Relaxed structures from a DFT study of interstitial N in a stack of amorphous ZrO2 between TiN(001) electrodes with 5.2 more O per nm²

They can include metastable forms and reference structures, such as a clean host or a free molecule. Learned potentials proposed many of the starting structures, and made any amorphous part.

A periodic cell (N66O116Ti65Zr52), relaxed in r2SCAN:
299
Lattice="10.79 0 0 0 10.79 0 -0.3467 -0.4592 28.3002" pbc="T T T"
Ti 5.045 5.851 0.021
Ti 2.509 7.529 0.033
Ti 6.694 8.278 0.024
N 10.402 0.42 0.087
N 7.938 2.072 0.102
N 1.297 2.942 0.127
N 5.46 3.747 0.142
N 9.616 4.558 0.139
N 2.937 5.458 0.103
N 7.113 6.231 0.127
N 0.458 7.154 0.082
N 8.775 8.722 0.123
N 6.263 10.381 0.104
N 3.775 1.265 0.212
N 4.594 7.893 0.232
N 2.14 9.529 0.249
Ti 4.194 9.94 0.157
N 8.357 0.015 2.146
N 10.015 2.502 2.135
N 3.359 3.348 2.139
N 0.872 5.008 2.139
N 9.186 6.655 2.147
Ti 10.434 0.406 2.157
N 1.699 0.849 2.174
Ti 3.75 1.284 2.23
N 5.864 1.674 2.156
Ti 7.962 2.094 2.186
Ti 1.272 2.9 2.197
Ti 5.464 3.751 2.211
N 7.531 4.16 2.17
Ti 9.602 4.581 2.155
Ti 2.929 5.403 2.209
N 5.031 5.819 2.169
Ti 7.136 6.228 2.217
Ti 0.439 7.106 2.173
N 2.524 7.487 2.169
Ti 4.609 7.878 2.249
N 6.701 8.313 2.17
Ti 8.807 8.751 2.171
N 0.047 9.156 2.21
N 4.199 9.977 2.224
Ti 6.307 10.397 2.228
Ti 2.068 9.584 2.251
Ti 8.357 0.022 4.306
N 10.428 0.433 4.294
N 3.782 1.263 4.33
Ti 5.868 1.68 4.294
N 7.938 2.09 4.3
Ti 10.004 2.504 4.291
N 1.291 2.926 4.325
Ti 3.36 3.345 4.307
N 5.446 3.752 4.308
Ti 7.531 4.159 4.313
N 9.597 4.581 4.327
Ti 0.871 5.008 4.296
N 2.948 5.412 4.312
Ti 5.031 5.825 4.293
N 7.112 6.237 4.323
Ti 9.199 6.657 4.287
N 0.461 7.077 4.319
Ti 2.521 7.484 4.322
N 4.618 7.902 4.336
Ti 6.706 8.317 4.277
N 8.764 8.731 4.298
N 2.122 9.566 4.348
Ti 4.205 9.977 4.297
N 6.28 10.392 4.313
Ti 1.7 0.846 4.358
Ti 0.04 9.143 4.356
N 8.345 0.019 6.434
Ti 10.428 0.448 6.412
Ti 3.8 1.239 6.419
N 5.865 1.678 6.449
Ti 7.953 2.099 6.402
N 10.014 2.478 6.391
Ti 1.293 2.925 6.431
Ti 5.426 3.751 6.392
N 7.483 4.141 6.419
N 0.907 5.013 6.418
Ti 2.95 5.426 6.414
N 5.026 5.826 6.428
Ti 7.106 6.26 6.443
N 9.174 6.698 6.357
Ti 4.654 7.923 6.426
N 6.69 8.321 6.442
Ti 8.731 8.708 6.417
Ti 2.175 9.566 6.423
N 4.205 9.975 6.438
Ti 6.247 10.376 6.408
N 1.721 0.844 6.484
N 3.364 3.335 6.464
Ti 9.603 4.587 6.536
Ti 0.419 7.042 6.459
N 2.539 7.495 6.472
N 0.055 9.139 6.47
N 10.415 0.4 8.444
N 9.035 5.035 8.377
N 4.618 7.9 8.446
N 3.822 1.244 8.513
N 7.975 2.094 8.501
N 5.399 3.757 8.472
N 10.105 4.247 8.472
N 2.999 5.427 8.496
N 6.984 6.285 8.483
N 0.45 7.045 8.536
N 8.737 8.787 8.467
N 6.259 10.42 8.456
N 1.365 2.864 8.614
Ti 0.002 9.162 8.621
N 2.185 9.573 8.643
Ti 8.311 0.023 8.669
Ti 1.77 0.827 8.675
Ti 3.414 3.304 8.734
Ti 7.384 4.042 8.71
Ti 2.59 7.551 8.684
Ti 5.819 1.667 8.771
Ti 5.008 5.837 8.765
Ti 10.047 2.321 8.942
Ti 1.044 5.109 8.867
Ti 6.639 8.337 9.034
Ti 4.387 9.952 9.124
Ti 8.979 6.845 9.158
O 8.155 0.084 10.495
O 1.52 0.828 10.513
O 7.638 3.903 10.54
O 7.718 7.613 10.481
O 2.684 7.677 10.547
O 5.605 9.011 10.457
O 0.004 9.241 10.471
O 5.918 1.912 10.59
O 3.331 3.232 10.597
O 5.125 5.876 10.581
O 1.059 4.895 10.676
O 9.363 5.913 10.707
O 10.047 2.487 10.756
O 3.85 10.521 10.88
Zr 2.005 9.615 11.166
Zr 1.377 2.865 11.353
Zr 7.293 5.683 11.597
Zr 7.89 1.978 11.668
Zr 9.149 9.482 11.905
Zr 3.876 6.689 12.126
Zr 4.643 2.758 12.267
Zr 10.617 5.733 12.299
Zr 5.414 9.909 12.346
O 10.103 7.725 12.503
O 7.302 9.075 12.539
O 9.233 0.581 12.578
O 6.199 4.066 12.625
O 2.588 1.953 12.726
O 3.738 8.659 12.732
O 6.15 1.022 12.866
O 3.669 4.694 12.937
O 1.78 6.708 12.895
O 6.008 6.711 12.865
O 1.046 9.948 12.882
O 0.864 4.046 13.037
O 8.69 5.271 13.084
O 8.33 2.609 13.569
O 4.009 0.011 13.956
Zr 2.037 0.633 14.215
Zr 0.394 8.271 14.184
O 9.237 9.33 14.176
O 4.705 2.79 14.296
O 3.942 6.635 14.29
Zr 5.351 5.012 14.446
Zr 2.097 5.237 14.379
O 5.794 9.19 14.434
O 0.097 6.141 14.504
Zr 7.389 8.044 14.451
Zr 9.104 0.877 14.59
O 0.259 1.473 14.658
Zr 8.367 4.215 14.962
O 7.086 6.08 15.045
Zr 3.835 8.717 14.97
Zr 5.398 1.056 15.14
O 1.95 9.45 15.154
O 7.33 0.771 15.743
O 6.617 3.784 15.817
O 2.42 1.51 15.999
O 9.254 2.613 16.021
O 1.048 4.207 16.042
O 2.119 6.695 15.969
O -0.185 8.121 16.084
O 4.257 4.912 16.254
O 9.734 0.042 16.475
O 9.152 5.398 16.495
O 4.516 10.288 16.473
Zr 0.531 2.337 16.643
O 4.604 7.725 16.593
O 7.356 8.236 16.553
Zr 0.237 6.151 16.72
O 4.826 1.989 16.837
Zr 3.392 6.356 17.559
Zr 0.039 9.449 17.627
Zr 8.382 1.046 17.652
Zr 5.462 3.698 17.657
O 1.089 0.444 17.818
Zr 8.032 6.59 17.757
Zr 5.669 9.046 17.802
Zr 3.274 0.987 17.918
O 9.953 7.427 18.255
O 1.424 5.931 18.426
O 6.928 -0.142 18.483
O 9.95 2.246 18.451
O 1.884 2.654 18.509
O 7.206 2.658 18.468
O 1.788 8.749 18.502
O 6.568 5.419 18.562
O 4.009 4.807 18.737
O 4.441 10.291 19.027
O 4.418 7.623 19.061
O 7.131 7.965 19.124
O 9.627 10.358 19.05
O 4.436 2.251 19.207
O 9.211 5.281 19.198
Zr 0.408 1.223 19.727
O 2.353 0.414 19.954
Zr 2.912 3.678 20.031
Zr 8.173 3.735 19.985
Zr 0.047 6.525 19.983
Zr 3.026 9.059 20.036
Zr 5.929 0.916 20.18
Zr 5.886 6.691 20.441
Zr 8.198 9.373 20.514
O 7.997 0.707 20.77
O 9.997 8.218 20.764
O 6.442 2.753 20.993
O 1.641 7.657 21.019
O 6.204 9.757 20.995
O 1.293 2.58 21.116
O 1.726 5.105 21.099
O 9.518 2.878 21.236
O 7.219 5.114 21.238
O 4.536 5.32 21.354
O 0.207 0.242 21.604
O 10.014 5.582 21.646
O 7.277 7.589 21.625
O 4.363 7.832 21.609
O 3.686 2.948 21.709
O 4.668 0.659 21.833
Zr 2.641 1.107 22.009
O 2.735 9.785 21.997
Zr 2.87 6.354 22.348
Zr 0.489 8.948 22.34
Zr 5.564 3.798 22.444
Zr 0.289 4.043 22.42
Zr 9.041 1.143 22.512
O 8.898 9.747 22.46
Zr 5.009 9.566 22.669
Zr 8.26 6.216 22.765
O 7.733 2.394 23.509
O 9.99 7.642 23.557
O 1.918 7.761 23.581
O 10.402 2.502 23.686
O 6.699 5.114 23.739
O 2.125 1.822 23.85
O 1.471 5.149 23.792
O 9.537 4.947 24.042
O 3.979 5.691 23.984
O 6.616 9.937 23.973
O 1.054 10.102 24.023
O 4.885 2.874 24.073
O 7.526 7.404 24.308
O 3.951 -0.209 24.37
O 9.434 0.288 24.429
O 4.649 8.229 24.397
Zr 8.603 9.184 24.492
Zr 5.704 6.532 24.928
Zr 0.465 1.062 24.977
Zr 8.633 3.331 24.952
Zr 2.453 9.032 25.064
Zr 3.801 1.752 25.169
Zr -0.243 6.426 25.281
Zr 2.725 5.162 25.582
Zr 5.65 9.809 25.785
O 9.964 8.272 26.021
O 1.996 7.097 26.209
O 2.019 1.136 26.328
O 9.822 2.177 26.297
O 7.223 3.64 26.347
O 0.698 4.772 26.317
O 7.757 10.081 26.327
O 5.332 1.009 26.41
O 3.168 3.349 26.362
O 4.621 5.609 26.439
O 8.965 5.895 26.396
O 6.178 7.884 26.488
O 0.844 9.939 26.52
O 3.762 9.41 26.614
Ti -0.237 8.804 27.763
Ti 1.442 0.326 27.966
Ti 7.159 3.688 28.113
Ti 7.98 10.319 28.124
Ti 9.689 2.059 28.167
Ti 0.537 4.54 28.168
Ti 8.829 6.209 28.169
Ti 5.502 1.241 28.286
Ti 2.984 2.885 28.262

A periodic cell (N66O116Ti65Zr52), relaxed in r2SCAN:
299
Lattice="10.79 0 0 0 10.79 0 -0.3467 -0.4592 28.3002" pbc="T T T"
Ti 5.043 5.85 0.018
Ti 2.506 7.527 0.029
Ti 6.69 8.276 0.021
N 10.399 0.418 0.085
N 7.934 2.071 0.1
N 1.294 2.94 0.124
N 5.457 3.745 0.139
N 9.613 4.556 0.137
N 2.934 5.457 0.1
N 7.11 6.23 0.125
N 0.455 7.152 0.079
N 8.771 8.72 0.12
N 6.26 10.379 0.101
N 3.772 1.264 0.209
N 4.591 7.891 0.229
N 2.136 9.528 0.245
Ti 4.191 9.938 0.155
N 8.354 0.014 2.144
N 10.012 2.5 2.132
N 3.356 3.347 2.137
N 0.869 5.007 2.137
N 9.183 6.654 2.144
Ti 10.43 0.405 2.155
N 1.696 0.848 2.171
Ti 3.747 1.284 2.227
N 5.86 1.673 2.154
Ti 7.958 2.092 2.183
Ti 1.269 2.899 2.195
Ti 5.46 3.75 2.208
N 7.528 4.159 2.168
Ti 9.599 4.579 2.152
Ti 2.926 5.401 2.206
N 5.028 5.818 2.166
Ti 7.133 6.227 2.214
Ti 0.435 7.104 2.171
N 2.521 7.485 2.167
Ti 4.605 7.877 2.246
N 6.698 8.312 2.167
Ti 8.804 8.75 2.168
N 0.043 9.154 2.207
Ti 2.065 9.583 2.248
N 4.196 9.976 2.221
Ti 6.303 10.395 2.225
Ti 8.354 0.021 4.304
N 10.425 0.432 4.292
N 3.779 1.262 4.327
Ti 5.865 1.679 4.292
N 7.934 2.089 4.298
Ti 10.001 2.504 4.289
N 1.288 2.925 4.322
Ti 3.357 3.345 4.305
N 5.443 3.751 4.306
Ti 7.528 4.158 4.311
N 9.593 4.58 4.325
Ti 0.868 5.007 4.294
N 2.945 5.411 4.31
Ti 5.028 5.824 4.291
N 7.109 6.236 4.321
Ti 9.195 6.656 4.284
N 0.458 7.076 4.316
Ti 2.518 7.483 4.319
N 4.615 7.901 4.333
Ti 6.702 8.316 4.274
N 8.761 8.73 4.295
N 2.119 9.564 4.345
Ti 4.202 9.976 4.294
N 6.277 10.391 4.311
Ti 1.697 0.845 4.356
Ti 0.037 9.142 4.354
N 8.341 0.018 6.431
Ti 10.424 0.447 6.409
Ti 3.797 1.239 6.417
N 5.862 1.678 6.447
Ti 7.949 2.098 6.4
N 10.01 2.477 6.388
Ti 1.29 2.925 6.428
Ti 5.423 3.751 6.391
N 7.48 4.14 6.418
N 0.904 5.012 6.416
Ti 2.948 5.425 6.413
N 5.023 5.825 6.427
Ti 7.103 6.259 6.441
N 9.172 6.696 6.354
Ti 4.651 7.921 6.424
N 6.687 8.32 6.439
Ti 8.727 8.707 6.414
Ti 2.171 9.565 6.42
N 4.202 9.974 6.436
Ti 6.244 10.375 6.405
N 1.718 0.843 6.482
N 3.361 3.334 6.462
Ti 9.599 4.587 6.535
Ti 0.416 7.04 6.456
N 2.535 7.494 6.47
N 0.052 9.138 6.468
N 10.412 0.4 8.441
N 9.031 5.035 8.376
N 4.615 7.899 8.444
N 3.819 1.244 8.511
N 7.971 2.092 8.5
N 5.396 3.757 8.472
N 10.1 4.247 8.47
N 2.996 5.427 8.494
N 6.982 6.285 8.484
N 0.445 7.043 8.535
N 8.734 8.785 8.464
N 6.255 10.418 8.454
N 1.361 2.863 8.611
Ti -0.001 9.161 8.617
N 2.182 9.572 8.64
Ti 8.308 0.022 8.665
Ti 1.767 0.827 8.671
Ti 3.411 3.305 8.732
Ti 7.381 4.039 8.71
Ti 2.587 7.55 8.683
Ti 5.815 1.665 8.769
Ti 5.006 5.837 8.766
Ti 10.044 2.32 8.94
Ti 1.04 5.108 8.864
Ti 6.638 8.337 9.035
Ti 4.383 9.95 9.121
Ti 8.977 6.844 9.159
O 8.15 0.081 10.492
O 1.517 0.828 10.51
O 7.635 3.9 10.54
O 7.719 7.615 10.482
O 2.682 7.677 10.546
O 5.601 9.009 10.455
O 0.001 9.244 10.466
O 5.914 1.91 10.589
O 3.328 3.233 10.595
O 5.127 5.88 10.584
O 1.053 4.894 10.673
O 9.356 5.908 10.708
O 10.045 2.484 10.754
O 3.846 10.519 10.877
Zr 1.999 9.616 11.161
Zr 1.373 2.864 11.351
Zr 7.292 5.679 11.598
Zr 7.886 1.973 11.665
Zr 9.141 9.475 11.899
Zr 3.871 6.689 12.126
Zr 4.639 2.759 12.266
Zr 10.615 5.732 12.297
Zr 5.41 9.91 12.344
O 10.11 7.725 12.492
O 7.295 9.073 12.537
O 9.227 0.574 12.575
O 6.199 4.065 12.626
O 2.585 1.952 12.722
O 3.739 8.657 12.732
O 6.149 1.022 12.865
O 3.669 4.693 12.935
O 1.781 6.703 12.889
O 6.015 6.707 12.879
O 1.046 9.949 12.88
O 0.861 4.044 13.034
O 8.685 5.279 13.09
O 8.335 2.608 13.563
O 4.007 0.011 13.953
Zr 2.035 0.632 14.212
Zr 0.391 8.271 14.18
O 9.233 9.32 14.17
O 4.699 2.788 14.293
O 3.94 6.634 14.288
Zr 5.351 5.012 14.446
Zr 2.096 5.235 14.378
Zr 7.382 8.039 14.448
O 5.791 9.191 14.433
O 0.098 6.142 14.499
Zr 9.101 0.874 14.586
O 0.255 1.47 14.655
Zr 8.364 4.209 14.961
Zr 3.833 8.716 14.968
Zr 5.395 1.055 15.138
O 7.082 6.079 15.07
O 1.947 9.448 15.151
O 7.327 0.769 15.738
O 6.613 3.775 15.811
O 2.416 1.508 15.997
O 9.251 2.608 16.018
O 1.047 4.205 16.038
O 2.117 6.693 15.967
O -0.187 8.119 16.08
O 4.253 4.909 16.251
O 9.728 0.036 16.47
O 9.155 5.387 16.493
O 7.354 8.242 16.549
O 4.511 10.287 16.47
Zr 0.529 2.336 16.64
O 4.602 7.722 16.59
Zr 0.235 6.15 16.717
O 4.821 1.985 16.834
Zr 8.379 1.043 17.648
Zr 3.389 6.354 17.557
Zr 0.035 9.446 17.623
Zr 5.458 3.694 17.654
Zr 8.022 6.587 17.739
O 1.085 0.441 17.814
Zr 5.665 9.045 17.8
Zr 3.27 0.984 17.915
O 9.946 7.423 18.247
O 9.946 2.243 18.448
O 1.42 5.929 18.422
O 6.925 -0.144 18.479
O 1.879 2.651 18.506
O 7.202 2.656 18.464
O 1.784 8.746 18.498
O 6.561 5.418 18.552
O 4.004 4.804 18.733
O 4.438 10.289 19.025
O 9.622 10.356 19.046
O 4.413 7.621 19.058
O 7.127 7.961 19.117
O 4.433 2.248 19.203
O 9.204 5.278 19.194
Zr 0.404 1.22 19.723
O 2.349 0.411 19.95
Zr 2.908 3.675 20.028
Zr 8.171 3.732 19.98
Zr 0.038 6.522 19.977
Zr 3.022 9.055 20.033
Zr 5.926 0.913 20.177
Zr 5.883 6.688 20.435
Zr 8.194 9.369 20.509
O 7.993 0.703 20.766
O 9.993 8.215 20.759
O 6.439 2.75 20.99
O 1.637 7.653 21.015
O 6.201 9.753 20.991
O 1.29 2.576 21.113
O 1.722 5.102 21.095
O 9.515 2.874 21.231
O 7.214 5.11 21.232
O 4.531 5.317 21.349
O 0.204 0.238 21.601
O 10.009 5.578 21.641
O 7.275 7.586 21.618
O 4.36 7.829 21.605
O 3.682 2.944 21.706
O 4.664 0.656 21.829
Zr 2.637 1.104 22.005
O 2.731 9.782 21.993
Zr 2.866 6.351 22.343
Zr 0.485 8.944 22.337
Zr 5.56 3.796 22.438
Zr 0.286 4.04 22.416
Zr 9.039 1.139 22.508
O 8.894 9.744 22.456
Zr 5.005 9.562 22.665
Zr 8.256 6.213 22.76
O 7.731 2.391 23.505
O 9.986 7.639 23.553
O 1.915 7.758 23.578
O 10.399 2.5 23.683
O 6.695 5.111 23.734
O 2.122 1.819 23.846
O 1.468 5.146 23.789
O 9.533 4.944 24.038
O 3.976 5.689 23.981
O 6.612 9.935 23.97
O 1.05 10.099 24.02
O 4.882 2.872 24.068
O 7.522 7.402 24.303
O 3.948 -0.212 24.367
O 9.431 0.285 24.425
O 4.645 8.226 24.394
Zr 8.6 9.181 24.488
Zr 8.63 3.328 24.947
Zr 5.7 6.53 24.924
Zr 0.462 1.058 24.974
Zr 2.45 9.03 25.062
Zr 3.798 1.75 25.165
Zr -0.248 6.424 25.279
Zr 2.721 5.16 25.578
Zr 5.646 9.806 25.782
O 9.961 8.271 26.017
O 1.993 7.095 26.207
O 2.017 1.133 26.324
O 9.819 2.174 26.294
O 7.221 3.637 26.344
O 0.695 4.77 26.314
O 7.754 10.079 26.324
O 5.329 1.007 26.407
O 3.165 3.348 26.358
O 4.618 5.607 26.436
O 8.961 5.894 26.393
O 6.174 7.882 26.484
O 0.839 9.938 26.516
O 3.758 9.409 26.611
Ti -0.24 8.804 27.76
Ti 1.44 0.325 27.963
Ti 7.156 3.687 28.11
Ti 7.977 10.317 28.12
Ti 9.686 2.057 28.163
Ti 0.533 4.539 28.165
Ti 8.826 6.208 28.166
Ti 5.499 1.24 28.283
Ti 2.981 2.884 28.258

A periodic cell (N66O116Ti65Zr52), relaxed in r2SCAN:
299
Lattice="10.79 0 0 0 10.79 0 -0.3467 -0.4592 28.3002" pbc="T T T"
Ti 5.027 5.836 0.02
Ti 2.49 7.514 0.033
Ti 6.68 8.261 0.02
N 10.387 0.407 0.082
N 7.924 2.057 0.096
N 1.281 2.93 0.123
N 5.442 3.732 0.128
N 9.601 4.548 0.133
N 2.921 5.447 0.091
N 7.099 6.22 0.113
N 0.443 7.138 0.08
N 8.758 8.71 0.123
N 6.249 10.368 0.098
N 3.763 1.25 0.205
N 4.577 7.881 0.222
N 2.123 9.517 0.243
Ti 4.177 9.927 0.154
N 8.341 0 2.141
N 5.846 1.659 2.148
N 9.998 2.485 2.126
N 3.342 3.333 2.127
N 7.512 4.143 2.147
N 0.854 4.996 2.132
N 9.17 6.645 2.138
Ti 10.417 0.397 2.159
N 1.685 0.835 2.166
Ti 3.734 1.267 2.22
Ti 7.943 2.079 2.172
Ti 1.262 2.885 2.19
Ti 5.438 3.732 2.194
Ti 9.592 4.566 2.164
Ti 2.9 5.389 2.199
N 5.01 5.806 2.152
Ti 7.12 6.21 2.202
Ti 0.416 7.094 2.178
N 2.506 7.473 2.162
Ti 4.594 7.868 2.231
N 6.683 8.301 2.16
Ti 8.792 8.735 2.157
N 0.03 9.143 2.207
Ti 2.057 9.57 2.246
N 4.184 9.96 2.22
Ti 6.287 10.381 2.218
Ti 8.338 0.001 4.301
N 10.411 0.422 4.283
N 3.767 1.244 4.325
Ti 5.854 1.658 4.282
N 7.921 2.073 4.284
Ti 9.986 2.491 4.283
N 1.272 2.911 4.301
Ti 3.349 3.328 4.295
N 5.425 3.733 4.296
Ti 7.504 4.133 4.279
N 9.573 4.57 4.292
Ti 0.848 4.994 4.296
N 2.92 5.397 4.298
Ti 4.987 5.809 4.267
N 7.087 6.22 4.274
Ti 9.167 6.648 4.274
N 0.439 7.066 4.31
Ti 2.51 7.476 4.316
N 4.597 7.884 4.337
Ti 6.683 8.307 4.263
N 8.748 8.717 4.3
N 2.108 9.553 4.347
Ti 4.196 9.952 4.292
N 6.265 10.375 4.318
Ti 1.686 0.831 4.354
Ti 0.026 9.138 4.359
Ti 7.09 6.223 6.326
N 8.335 0.012 6.426
Ti 10.413 0.447 6.379
Ti 3.794 1.223 6.426
N 5.849 1.659 6.431
Ti 7.913 2.092 6.383
N 9.995 2.502 6.415
Ti 1.268 2.926 6.384
N 3.334 3.32 6.445
Ti 5.398 3.723 6.404
N 7.5 4.118 6.388
Ti 9.57 4.584 6.433
Ti 2.915 5.42 6.397
N 4.962 5.795 6.368
N 9.128 6.647 6.423
Ti 0.378 7.041 6.428
N 6.68 8.28 6.407
Ti 8.698 8.683 6.437
Ti 2.178 9.552 6.426
N 4.202 9.95 6.449
Ti 6.236 10.348 6.447
N 1.706 0.839 6.471
N 0.845 4.988 6.453
N 2.507 7.479 6.461
Ti 4.648 7.892 6.493
N 0.044 9.148 6.459
N 6.791 5.852 8.252
N 10.411 0.473 8.444
N 5.341 3.681 8.441
N 8.831 8.844 8.444
N 3.812 1.256 8.489
N 7.935 2.102 8.454
N 9.574 4.554 8.456
N 2.899 5.402 8.472
N 0.433 7.077 8.537
N 4.552 7.833 8.455
N 6.262 10.412 8.485
N 1.269 2.917 8.58
Ti 0.03 9.233 8.597
N 2.193 9.572 8.622
Ti 8.38 0.114 8.659
Ti 1.717 0.834 8.658
Ti 3.349 3.294 8.704
Ti 7.617 4.087 8.71
Ti 2.489 7.5 8.698
Ti 5.776 1.721 8.785
Ti 10.043 2.487 8.837
Ti 0.856 4.988 8.752
Ti 4.862 5.779 8.791
Ti 4.437 9.851 9.104
N 7.316 6.519 9.306
Ti 9.306 6.875 9.281
Ti 7.012 8.483 9.399
O 8.165 0.118 10.478
O 1.547 0.84 10.498
O 7.663 3.853 10.543
O 0.059 9.269 10.459
O 5.882 1.947 10.598
O 3.281 3.235 10.573
O 0.963 4.859 10.592
O 4.968 5.705 10.575
O 2.639 7.661 10.558
O 5.669 8.927 10.564
O 10.067 2.523 10.653
O 8.266 8.076 10.701
O 9.385 5.923 10.792
O 3.9 10.47 10.815
Zr 2.041 9.621 11.164
Zr 1.356 2.861 11.323
Zr 7.293 5.644 11.595
Zr 7.868 1.968 11.681
Zr 9.263 9.491 11.945
Zr 3.894 6.699 12.117
Zr 4.621 2.781 12.254
Zr -0.119 5.715 12.343
Zr 5.436 9.897 12.405
O 10.211 7.722 12.542
O 9.279 0.648 12.557
O 6.234 4.099 12.633
O 5.993 6.818 12.635
O 2.624 1.939 12.704
O 3.707 8.682 12.736
O 7.359 9.247 12.678
O 6.13 1.045 12.851
O 1.833 6.683 12.944
O 1.063 9.965 12.883
O 0.937 4.036 13.029
O 3.699 4.687 12.959
O 8.77 5.197 13.068
O 8.287 2.598 13.599
O 4.03 0.01 13.979
Zr 2.055 0.643 14.207
Zr 0.468 8.258 14.218
O 9.331 9.357 14.201
O 4.744 2.801 14.295
O 4.024 6.646 14.289
Zr 2.149 5.22 14.413
Zr 5.358 5.001 14.452
O 0.129 6.11 14.53
Zr 7.459 8.113 14.492
O 5.786 9.16 14.472
Zr 9.133 0.899 14.575
O 0.285 1.503 14.649
O 7.096 6.116 14.839
Zr 8.386 4.239 14.938
Zr 3.843 8.707 14.989
Zr 5.413 1.063 15.145
O 1.965 9.476 15.177
O 7.349 0.766 15.738
O 6.632 3.875 15.852
O 2.44 1.52 16
O 9.275 2.642 16.013
O 2.135 6.732 15.957
O 1.064 4.214 16.067
O -0.175 8.113 16.099
O 4.219 4.905 16.243
O 9.768 0.075 16.478
O 9.115 5.471 16.47
O 4.527 10.296 16.493
Zr 0.543 2.329 16.647
O 4.617 7.724 16.614
O 7.383 8.215 16.573
Zr 0.241 6.14 16.717
O 4.853 2.003 16.837
Zr 8.393 1.051 17.648
Zr 3.393 6.365 17.569
Zr 0.061 9.458 17.625
Zr 5.479 3.713 17.664
O 1.112 0.452 17.822
Zr 8.08 6.6 17.842
Zr 5.678 9.049 17.816
Zr 3.292 0.992 17.916
O 9.982 7.439 18.281
O 9.962 2.246 18.449
O 1.442 5.94 18.42
O 6.941 -0.138 18.48
O 1.897 2.66 18.514
O 7.218 2.665 18.465
O 1.809 8.757 18.5
O 6.594 5.415 18.608
O 4.029 4.821 18.743
O 4.457 10.296 19.04
O 9.641 10.356 19.047
O 4.429 7.627 19.073
O 7.137 7.981 19.144
O 4.449 2.256 19.206
O 9.245 5.275 19.192
Zr 0.42 1.231 19.73
O 2.365 0.42 19.957
Zr 2.927 3.679 20.03
Zr 8.176 3.738 19.988
Zr 0.081 6.53 19.998
Zr 3.037 9.068 20.042
Zr 5.94 0.916 20.183
Zr 5.887 6.688 20.457
Zr 8.211 9.379 20.523
O 8.009 0.712 20.766
O 10.003 8.215 20.777
O 6.451 2.757 20.988
O 1.653 7.663 21.018
O 6.218 9.765 21.005
O 1.304 2.586 21.118
O 1.74 5.113 21.093
O 9.527 2.882 21.232
O 7.241 5.112 21.252
O 4.556 5.321 21.37
O 0.211 0.247 21.602
O 10.029 5.586 21.645
O 7.279 7.589 21.633
O 4.366 7.836 21.615
O 3.697 2.951 21.711
O 4.675 0.662 21.834
Zr 2.65 1.112 22.011
O 2.734 9.79 22
Zr 0.493 8.954 22.342
Zr 0.297 4.044 22.421
Zr 2.88 6.356 22.353
Zr 9.045 1.149 22.514
Zr 5.583 3.789 22.456
O 8.904 9.753 22.464
Zr 5.014 9.568 22.674
Zr 8.272 6.221 22.771
O 7.729 2.407 23.496
O 9.993 7.644 23.56
O 1.92 7.763 23.577
O 10.4 2.505 23.684
O 2.123 1.823 23.849
O 6.714 5.108 23.752
O 1.478 5.15 23.787
O 9.548 4.948 24.037
O 3.983 5.686 23.984
O 6.616 9.939 23.975
O 1.045 10.103 24.024
O 4.888 2.867 24.075
O 7.527 7.407 24.309
O 3.946 -0.213 24.367
O 9.427 0.295 24.431
O 4.65 8.226 24.394
Zr 8.603 9.186 24.497
Zr 8.624 3.342 24.947
Zr 5.704 6.528 24.929
Zr 0.459 1.065 24.978
Zr 2.445 9.031 25.065
Zr 3.797 1.747 25.171
Zr -0.238 6.428 25.282
Zr 2.724 5.157 25.581
Zr 5.644 9.801 25.786
O 9.953 8.266 26.025
O 1.976 7.09 26.2
O 2.012 1.13 26.327
O 9.812 2.18 26.292
O 7.214 3.627 26.342
O 0.691 4.761 26.309
O 7.751 10.072 26.326
O 5.325 1 26.405
O 3.156 3.343 26.353
O 4.613 5.605 26.432
O 8.96 5.881 26.384
O 6.171 7.877 26.484
O 0.832 9.934 26.517
O 3.754 9.401 26.608
Ti -0.248 8.798 27.767
Ti 1.426 0.316 27.965
Ti 7.146 3.677 28.111
Ti 7.969 10.309 28.125
Ti 9.673 2.051 28.159
Ti 0.52 4.529 28.154
Ti 8.818 6.187 28.156
Ti 5.486 1.228 28.283
Ti 2.967 2.874 28.255
